Computed values

pristine Ru(0001), S atom (in C4H4S; bonded to C, and to 2 Ru of the surface) of reacted thiophene (rearranged), adsorption density 0.99 nm⁻²
functional: PBEsol ΔSCF on r2SCAN+rVV10 geometries
remark: not checked against measurements; other products may be lower
core-level S 2p3/2 binding-energy shift (relative to S bonded to 2 C in gaseous thiophene, after adding the adsorbate-free surface's work function): -2.23 eV

silanol-terminated SiO2 (α-cristobalite, (101) face) with 4.9 single ≡Si–OH sites per nm², S atom (in C2H5S; bonded to C, and to Si of the surface; accepting an H bond from O) of the adsorbed product of the step OH* + EtSH → SEt* + H2O, adsorption density 0.61 nm⁻²
functional: r2SCAN ΔSCF on r2SCAN+rVV10 geometries
remark: not checked against measurements; the product may have lower forms
S 2p3/2 binding energy minus that of S attached to H and C in gaseous CH3CH2SH: -0.66 eV
initial-state part of the S 2p3/2 shift (relative to S bonded to H and C in gaseous EtSH): 0.71 eV
final-state (screening) part of the S 2p3/2 shift (relative to S bonded to H and C in gaseous EtSH): -1.37 eV

amorphous HfO2 with 6.7 OH per nm², S atom (bonded to H and C, and to Hf of the surface) of intact adsorbed BuSH, coverage 0.84 per nm²
functional: r2SCAN ΔSCF on r2SCAN+rVV10 geometries
remark: not checked against measurements; one small patch, and a learned potential made the glass
core-level S 2p3/2 binding-energy shift (relative to S bonded to H and C in gaseous BuSH): -0.86 eV
initial-state part of the S 2p3/2 shift (relative to S bonded to H and C in gaseous BuSH): 0.67 eV
final-state (screening) part of the S 2p3/2 shift (relative to S bonded to H and C in gaseous BuSH): -1.53 eV

pristine Ir(111), S atom (in F3S; bonded to 3 F, and to Ir of the surface) of reacted SF6 (split into F3S (on Ir) and 3 × F (on Ir)), adsorption density 0.98 nm⁻²
functional: PBEsol ΔSCF on r2SCAN+rVV10 geometries
remark: not checked against measurements; other products may be lower
E_B(S 2p3/2) + Φ(adsorbate-free surface) − E_B(S 2p3/2 of S bonded to 6 F in gas-phase SF6): -6.10 eV